Simulation summary

AlTlO₂ (No. 194)
functional: DFT-r2SCAN
crystallographic density Dx: 8.725 g/cm³
mean distance to the closest neighbouring atom: 2.058 Å
lattice parameter a: 2.940 Å
unit-cell edge length c: 13.39 Å
Tl-site bond length averaged over the 2 nearest neighbours: 2.405 Å

ordered Cd₀.₅Mg₀.₅S₀.₇₅Se₀.₂₅ (No. 25)
functional: DFT-r2SCAN
remark: without LO-TO splitting
highest Γ-point phonon frequency: 372 1/cm

Al₅CuZr (No. 123)
functional: PET-OMAD-S (machine-learned potential)
remark: without LO-TO splitting
highest Γ-point phonon frequency: 328 1/cm

OsRe₇ (No. 187)
functional: PET-OMAD-S (machine-learned potential)
shear sound speed (polycrystalline): 2.554 km s⁻¹
elastic Debye temperature θD: 349.5 K

GaSe₂ (No. 2)
functional: DD-r2SCANH
calculated Eg: 1.63 eV

AuK₅Sb₂ (No. 166)
functional: DFT-PBEsol
average electron effective mass: 0.20 m0

CaKBr₃ (No. 63), -2.25% biaxial strain in (001), no Poisson relaxation
functional: EV93
calculated Eg: 5.07 eV

NbNi2Ga (Immm)
functional: DFT-r2SCAN
calculated Eg: 0.00 eV
measured: NbNi2Ga (Heusler, Fm-3m): band gap 0 eV (a metal, no gap)

AlCuRu₂ (No. 47)
functional: DFT (LDA)
calculated Eg: 0.00 eV

BiZnO₂I (No. 107)
functional: DFT-HSE06
volume per atom: 20.2 A^3/atom

Ti₄C₂AsP (No. 187)
functional: DFT-r2SCAN
mean density of states in a window of roughly ±0.2 eV centred on EF: 0.615 states/eV per atom

ordered Sn₀.₅Ge₁.₅SiN₄ (No. 166)
functional: DFT-PBEsol
B0: 245 GPa

PtRuAl2 (Fm-3m)
functional: GAM
calculated Eg: 0.00 eV

ordered Sn₀.₅Ge₀.₅S₂ (No. 82)
functional: DFT-PBEsol
ΔHf: -0.34 eV per atom

CdZn₂Ir₃Sr₆ (No. 8)
functional: MACE-MPA-0 (machine-learned potential)
shear sound speed (polycrystalline): 1.414 km s⁻¹
elastic Debye temperature θD: 145.1 K

Al2AsSb (P3m1), at 1 GPa
functional: DFT-r2SCAN
calculated Eg: 0.80 eV

Al₄NP₂As (No. 6), at the lattice parameters of Ga₄NP₂As
functional: DFT-r2SCAN
calculated minimum direct band gap: 0.225 eV

SrIr2B2N (I4/mmm), at 5 GPa
functional: DFT-HSE06
calculated Eg: 0.00 eV

Ti₆O (No. 162)
functional: DFT-r2SCAN
remark: without LO-TO splitting
highest Γ-point phonon frequency: 503 1/cm

In₃Ti (No. 139)
functional: r2SCAN-L
mean density of states in a window of roughly ±0.2 eV centred on EF: 0.538 states/eV per atom
⟨vF⟩: 4.302 10⁵ m/s

Hg₂BeMgS₄ (No. 121)
functional: DFT-PBEsol
remark: without LO-TO splitting
highest Γ-point phonon frequency: 500 1/cm

TiW₂Se₄Te₂ (No. 156), at the lattice parameters of W₂CrSe₄Te₂
functional: PBEsol+DMFT
largest long-lived d-shell local moment in the paramagnetic state: 0.323 Bohr magnetons
largest equal-time local magnetic moment of any d shell: 1.661 Bohr magnetons
quasiparticle mass enhancement: 1.163

PtSr₂H₄ (No. 139)
functional: B3PW91
volume per atom: 14.9 A^3/atom

Ga₂B₄As₃Bi₃ (No. 156)
functional: DFT-HSE06
calculated Eg: 0.17 eV

InPd₃Ca₂ (No. 166)
functional: AM05
remark: doubtful: it includes the strain energy of another functional's geometry
ΔHf: -0.69 eV per atom

chalcopyrite InCuTe₂
functional: DFT-PBEsol
ΔHf: -0.22 eV per atom
measured: formation enthalpy -107.1 kJ/mol

GaZn₂Ti₃ (No. 123)
functional: HSEsol
calculated Eg: 0.00 eV

VTa₂C₂Si (No. 107)
functional: HISS
mean density of states in a window of roughly ±0.2 eV centred on EF: 0.181 states/eV per atom

PdZr (No. 129), at the lattice parameters of TaPd
functional: DFT-r2SCAN
mean density of states in a window of roughly ±0.2 eV centred on EF: 0.719 states/eV per atom

BaSc2Te4 (Cccm), on the lattice of BaIn2Te4
functional: DFT-HSE06
calculated Eg: 2.35 eV

RuV₂Ti (No. 71)
functional: DFT-HSE06
mean density of states in a window of roughly ±0.2 eV centred on EF: 0.428 states/eV per atom
⟨vF⟩: 5.909 10⁵ m/s

WRh5 (P-62m)
functional: PET-OMAD-S (machine-learned potential)
volume per atom: 13.7 A^3/atom